Computed values

Within DFT (r2SCAN), the CdZnTe2 (001)–IrGa interface is found to have an interfacial energy of 0.85 J/m². Within r²SCAN+rVV10 with HSE06 band edges, orthorhombic SrBi2Ta2O9 (100) with a cubic FeS2 (100) overlayer is found to have a valence band lineup (FeS2 measured from SrBi2Ta2O9) of 1.34 eV and a conduction band lineup (FeS2 measured from SrBi2Ta2O9) of -0.16 eV.